| formula | system | functional | remark | result |
|---|---|---|---|---|
| Si nitride Si-N bond cleavage by F⁻ (Si(NH<sub>2</sub>)<sub>3</sub>-NHSiH<sub>3</sub> cluster, water as solvent) | explicit solvation by 3 further H2O, 1 mol dm⁻³ etchant, by an associative mechanism | B3LYP-D4/C-PCM | this method missed its lab check; ωB97M-V's Si-N barriers are far below those from measured etch rates | ΔG at 25 °C from the lower to the upper of the two points defining the ωB97M-V barrier 99.0 kJ/mol |
| the gas-phase dissociation ZnCpEt → ZnCp + C2H5 | - | B2GP-PLYP-D3(BJ)//ωB97X-D3(BJ) | not checked against measurements | BDE(0 K) 2.74 eV |
| MoO(C<sub>2</sub>H<sub>5</sub>)F<sub>3</sub> on Mo(110) | - | r2SCAN+rVV10//rev-vdW-DF2 | the same calculation in rev-vdW-DF2 missed its lab check; some starts fell apart, so it may be short-lived | formation energy referenced to solid Mo and gas-phase CH<sub>4</sub>, HF, H<sub>2</sub>O and H<sub>2</sub> -3.53 eV |
| F-doped 180° (010) domain wall (F on the O site) in the polar orthorhombic Pca2_1 phase of HfO<sub>2</sub> | tetragonal mode in phase across the wall, in-register polar layers, +1 charge state, defect position (0.25, 0.75, 0.25) in nonpolar parent cell units, O site of coordination number 3, one defect every 53 Å² of wall | LDA on r2SCAN+rVV10 geometries | not checked against measurements; uncorrected for its images' field, which can attract the wall | defect binding energy at the domain wall, where positive values favor binding -0.003 eV; absolute energy difference between the two domains 0.008 eV |
| attack of HF<sub>2</sub>⁻ on Si(CH<sub>3</sub>)<sub>3</sub>-OSi(OH)<sub>3</sub> (a cluster representing a silylated oxide or low-κ dielectric film) that breaks the Si–O bond in water | explicit solvation by 3 further H2O, 1 mol dm⁻³ etchant, by an associative mechanism | LC-ωPBE-D3(BJ)/SMD//B3LYP-D4 | this method missed its lab check; in ωB97M-V/SMD it lies below a neighboring minimum, so is no barrier from that side | ΔG(separated reactants → TS1) for Si-F formation with 2 H transfers at 25 °C 91.8 kJ/mol; ΔG(TS2, Si–O cleavage + H transfer) vs. separated reactants at 25 °C 80.9 kJ/mol |
| gas-phase silylation Ru(CH3)Cp(CO)2 + SiH4 → Ru(SiH3)Cp(CO)2 + CH4 | - | ωB97X-D3(BJ) | - | entropy change of the reaction at 298 K and 1 bar -4.0 J/(mol K); change in zero-point energy on reaction 6.2 kJ/mol |
| surface reaction SiI<sub>2</sub>N(C(CH<sub>3</sub>)(NCH(CH<sub>3</sub>)<sub>2</sub>))(CH(CH<sub>3</sub>)<sub>2</sub>)(ads) → SiIN(C(CH<sub>3</sub>)(NCH(CH<sub>3</sub>)<sub>2</sub>))(CH(CH<sub>3</sub>)<sub>2</sub>)(ads) + I(ads) on CoSi(100) with Co/Si termination | - | harmonic transition-state theory on r2SCAN+rVV10//rev-vdW-DF2 | the same calculation in rev-vdW-DF2 missed its lab check on barriers; close to its periodic image, so may depend on the cell's size; no saddle, as the path falls straight to the products; the slab's lower magnetic state isn't used | base-10 logarithm of the forward reaction rate constant in s⁻¹ at 200 °C 13.0; base-10 logarithm of the forward reaction rate constant in s⁻¹ at 300 °C 13.1; base-10 logarithm of the forward reaction rate constant in s⁻¹ at 400 °C 13.1; lg(k<sub>rev</sub>/s⁻¹) at 300 °C, site-normalised, unit coverages 5.9 |
| initially bare TiN(100), then modified (added O: 5.6 per nm²) | recoil ejection of O from the surface, kick along the outward normal to the O atom, which has 2 O-Ti bonds to the surface and is outermost, 0.71 nm² cell at 0 K | r2SCAN meta-GGA | not checked against measurements | rigid dissociation energy for loss of neutral O (no atoms relaxed) 8.62 eV |